- PdRhSrP₂ (I4̄m2): DFT (PBEsol) lowest Γ-point phonon frequency excluding acoustic modes (imaginary reported as negative) 85.44 cm^-1
- In₂Sr₃As₄ (C2/m), neutral Sr vacancy (V_Sr) (5-fold site), 27-atom simulation cell: DFT (r2SCAN) calculated largest energy gap near the Fermi level 0.534 eV, calculated electronic gap between occupied and empty levels 0.000 eV
- Sn₂MgAs₂ (R3̄m): rVV10 (remark: without LO-TO splitting) highest Γ-point phonon frequency 189 cm^-1
- InLi₂SbSe₄(100) slab (I4̄m2), film 13.9 angstroms in thickness: BEEF-vdW (remark: doubtful: it includes the strain energy of another functional's geometry) specific surface energy 0.3 J m⁻²
- Al₃AuLa₃ (C2/m), neutral Au on the Al site (Au_Al) (next to 2 Al), 42-atom simulation cell: DFT (r2SCAN) N(E) within ~0.4 eV of EF 0.625 states/eV per atom
- SnBe₄Li₈Ge₃ (P4̄3m): DFT (r2SCAN) formation energy -0.2 eV/atom
- Zn₂Hg₂S₃Se (Cm): hybrid DFT (HSE06) length of lattice vector a 15.01 Å, length of lattice vector b 4.045 Å, cell parameter along the c axis 7.036 Å
- SnRh₃(111) slab (Pm3̄m), film 6.8 angstroms in thickness: SCAN+rVV10 workfunction 4.7 eV
- Ta₂CN (Cmc2₁), N-site S (S_N), 1-in-8 replacement: DFT (r2SCAN) length of lattice vector a 5.795 Å, length of lattice vector b 6.023 Å, cell parameter along the c axis 5.221 Å, doped-site bond distance d_avg, averaged over the 6 nearest neighbours 2.381 Å, lattice volume change on a per-atom basis 2.644 %
- In4NP3, (11-20) film, about 10 Å thick, with Sb for the outermost P: DFT (LDA) E_vac − E_VBM 5.0 eV
- tantalum diarsenide (TaAs₂) (I4/mmm), (101) surface, film 9.5 angstroms in thickness: optB88-vdW (remark: doubtful: it includes the strain energy of another functional's geometry) specific surface energy 0.6 J m⁻²
- InRh₄Sr₂As₃ (C222), Rh-site Pt (Pt_Rh) (site 2 of 3), 1-in-12 replacement: hybrid DFT (HSE06) substitution energy 0.5 eV
- AgAu₃La₂ (Fmmm), Au-site Hg (Hg_Au) (site 1 of 2), 1-in-18 replacement: DFT (r2SCAN) substitution energy 0.4 eV
- InCu₂Hf, thin film exposing the (110) face, around 9 angstroms thick, outermost copper swapped out for nickel: DFT (PBEsol) average nearest-neighbor distance ⟨dNN⟩ 2.618 Å, z_max − z_min of the atomic positions 6.949 Å, nearest-neighbour distance from a substitution site to the rest of the slab 2.547 Å
- ReTe2, neutral Te vacancy (site 3 of 4) in a sheet, 36-atom cell: DFT (r2SCAN) E_vac − E_VBM 4.6 eV
- CdSrRb₂As₂ (P4̄m2), Cd-site Li (Li_Cd), 1-in-4 replacement: DFT (PBEsol) substitution energy 0.6 eV